[r²SCAN] hexagonal Y3Mg3Zn2Ga in P-62m: mean Bader basin volume (Y) = 18.9 Å³, mean Bader basin volume (Mg) = 8.9 Å³, mean Bader basin volume (Zn) = 38.2 Å³, mean Bader basin volume (Ga) = 44.6 Å³
[r²SCAN+rVV10 shifted to the HSE06 gap] monoclinic Sr2PbBiP in P2_1/m: refractive index at 589 nm (along b) = 2.31, refractive index at 589 nm (along c) = 3.86, refractive index at 589 nm (perpendicular to the bc plane) = 4.39
[r²SCAN] tetragonal BaIrAgIn2 in P4/mmm: nearest neighbours (Ir–In) = 2.55 Å, nearest neighbours (Ir–Ag) = 2.71 Å, nearest neighbours (Ba–Ag) = 3.60 Å
[r²SCAN] monoclinic Ir2VTe6 in C2/m: shear modulus = 43.1 GPa, Young's modulus = 108 GPa, Poisson ratio = 0.25, density = 8.85 g/cm³, hydrostatic bulk modulus = 69.6 GPa, universal anisotropy index = 0.43
[r²SCAN+U shifted to the HSE06 gap] triclinic Li3Fe2TiO6 in P-1: refractive index at long wavelengths = 2.32, electronic permittivity = 5.40, refractive index at 589 nm = 1.34, birefringence at long wavelengths = 0.702, birefringence at 589 nm = 2.282, onset of direct absorption at 1 per μm = 1.75 eV
[r²SCAN] monoclinic SrRh2Sb2 in C2/m: mean interband ε2 from 800 to 2500 nm = 18
[r²SCAN+U+rVV10] trigonal RbPbMn2I8 in P-3: plasma frequency = 0.52 eV, rms Fermi velocity = 1.05 ×10⁵ m/s, resistivity times mean free path = 213 ×10⁻¹⁶ Ω m², lowest plasma frequency = 0.46 eV, highest plasma frequency = 0.63 eV, resistivity times mean free path along best axis = 164 ×10⁻¹⁶ Ω m²
[r²SCAN+rVV10 shifted to the HSE06 gap] triclinic UHCl6 in P-1: refractive index at 589 nm (at 27° from c) = 1.75, refractive index at 589 nm (at 26° from a) = 1.88, refractive index at 589 nm (at 52° from b) = 1.97